Computed values

DFT-r2SCAN predicts that the O vacancy in monoclinic O$_2$Zr (space group P2$_1$/c) (defect charge +2, O site with CN = 3, host d(O–Zr) = 2.05–2.16 Å) (remark: such values missed their lab check) has an O 1s BE shift vs. defect-free bulk in the initial-state approximation (single atom 3.0 Å from the defect centre, higher-valued of 2 environments at this distance) of 0.43 eV, an O 1s initial-state CLS (binding-energy scale, perfect-crystal reference) of one atom at a distance of 3.3 Å from the defect centre of 0.30 eV, an initial-state O 1s core-level binding-energy shift relative to the perfect crystal (single atom 3.7 Å from the defect center, lower value of the 2 inequivalent sites at that distance) of 0.30 eV, an O 1s BE shift vs. defect-free bulk in the initial-state approximation (single atom 3.7 Å from the defect centre, higher-valued of 2 environments at this distance) of 0.39 eV, an O 1s initial-state CLS (binding-energy scale, perfect-crystal reference) of one atom at a distance of 4.1 Å from the defect centre of 0.64 eV and an initial-state O 1s core-level binding-energy shift relative to the perfect crystal (single atom 4.3 Å from the defect center, lower value of the 2 inequivalent sites at that distance) of 0.53 eV.
DFT-r2SCAN predicts that the Si vacancy paired with the H interstitial in alpha-quartz O$_2$Si (space group P3$_2$21) (charge state -1) (remark: such values missed their lab check) has an O 1s initial-state CLS (binding-energy scale, perfect-crystal reference) of one atom at a distance of 1.3 Å from the defect centre of -2.25 eV, an O 1s initial-state CLS (binding-energy scale, perfect-crystal reference) of one atom at a distance of 1.4 Å from the defect centre of -3.35 eV, an initial-state O 1s core-level binding-energy shift relative to the perfect crystal (single atom 2.2 Å from the defect center, lower value of the 2 inequivalent sites at that distance) of 0.74 eV, an O 1s BE shift vs. defect-free bulk in the initial-state approximation (single atom 2.2 Å from the defect centre, higher-valued of 2 environments at this distance) of 0.80 eV, an O 1s initial-state CLS (binding-energy scale, perfect-crystal reference) of one atom at a distance of 3.3 Å from the defect centre of -0.58 eV and an O 1s E$_B$(defective) − E$_B$(pristine), initial state only, single atom, 3rd highest value of 3 kinds of site at 3.4 Å from the defect centre of -1.00 eV.
DFT-r2SCAN gives a N dopant on an O site paired with a S dopant on an O site in monoclinic HfO$_2$ (defect charge +1, O site with CN = 3, host d(O–Hf) = 2.04–2.14 Å) (remark: such values missed their lab check) an O 1s initial-state CLS (binding-energy scale, perfect-crystal reference) of one atom at a distance of 5.2 Å from the defect centre of 0.43 eV.
DFT-r2SCAN gives the H interstitial in GaInO$_4$Zn (space group P2/m) (row-ordered Ga/Zn, charge state +1) (remark: such values missed their lab check) an O 1s binding energy shift from the defect-free crystal in the initial-state approximation, for one atom 3.6 Å from the defect centre (highest value of 3 site types at this distance) of 0.70 eV.
DFT-r2SCAN predicts that a La dopant on an Al site paired with the O vacancy in α-Al$_2$O$_3$ (charge state 0) (remark: such values missed their lab check) has an O 1s initial-state CLS (binding-energy scale, perfect-crystal reference) of one atom at a distance of 2.4 Å from the defect centre of -0.35 eV, an O 1s initial-state CLS (binding-energy scale, perfect-crystal reference) of one atom at a distance of 2.5 Å from the defect centre of -0.42 eV, an initial-state ΔE$_B$(O 1s) w.r.t. perfect crystal (avg. of 2 atoms at r = 2.6 Å from defect center, lower-valued of 2 site types at this r) of -0.36 eV, an O 1s BE(defective) − BE(pristine), initial state only, 2-atom mean for the higher-valued of 2 kinds of site at 2.6 Å from the defect centre of 0.31 eV, an O 1s initial-state CLS (binding-energy scale, perfect-crystal reference) of one atom at a distance of 2.7 Å from the defect centre of 0.28 eV and an O 1s initial-state CLS (binding-energy scale, perfect-crystal reference) of one atom at a distance of 2.8 Å from the defect centre of 0.14 eV.
DFT-r2SCAN predicts that an Al dopant on a Hf site paired with an Al dopant on a Zr site in HfO$_4$Zr (space group Pc) (polar orthorhombic phase, alternating Hf/Zr (001) layers, charge state -2) (remark: such values missed their lab check) has an initial-state O 1s core-level binding-energy shift relative to the perfect crystal (single atom 3.2 Å from the defect center, lower value of the 2 inequivalent sites at that distance) of -0.86 eV, an O 1s BE shift vs. defect-free bulk in the initial-state approximation (single atom 3.2 Å from the defect centre, higher-valued of 2 environments at this distance) of -0.56 eV, an O 1s initial-state CLS (binding-energy scale, perfect-crystal reference) of one atom at a distance of 3.4 Å from the defect centre of -0.41 eV, an O 1s initial-state CLS (binding-energy scale, perfect-crystal reference) of one atom at a distance of 3.7 Å from the defect centre of -0.42 eV, an O 1s initial-state CLS (binding-energy scale, perfect-crystal reference) of one atom at a distance of 3.8 Å from the defect centre of -0.55 eV and an initial-state O 1s core-level binding-energy shift relative to the perfect crystal, averaged over 2 atoms 3.9 Å from the defect center of -0.37 eV.